DFT results

Formula & Functional & Remark & Si–I distance in the transition state, breaking bond [Å] & abs(ν$_{imag}$) at the TS, rigid slab [cm-1] & net charge on the adsorbate at the saddle point (Bader partitioning) [e] & Zero-point vibrational energy correction to the forward reaction barrier [eV] \\
\hline
elementary step SiClI$_2$* + * → SiClI* + I* on Mo$_5$Si$_3$(110) with Si termination & rev-vdW-DF2 & further bonds break past the saddle & 3.22 & 56 & -0.59 & -0.01 \\